Calculated properties

Q: What does r2SCAN+rVV10 give for the reaction SiHCl3(g) → SiCl3* + H* (dissociative adsorption; SiCl3 goes to the Ge rest atom and H to the Ge adatom) at an adatom and the nearest rest atom (bare Ge and bare Ge) on clean adatom-covered Ge(111)-(2×2) surface (1.66 nm² cell)?
A: The length of the new Si-Ge bond in the product is 2.38 Å and the length of the new H-Ge bond in the product is 1.60 Å.

Q: What does r2SCAN meta-GGA give for In at an Mo site in a-Mo2C (mean over sites) (remark: not checked against measurements; a learned potential made the glass; sites were chosen for an easy hop of the host's atom)?
A: The binding energy to a neighbouring Mo vacancy (positive if they attract) is 0.52 eV.